copper aluminum ditelluride [Pm] (pressure: 1.5 GPa) was studied in PET-OMAD-S+D3(BJ) (machine-learned potential) (remark: doubtful), where its V/N equals 22.2 Å³/atom.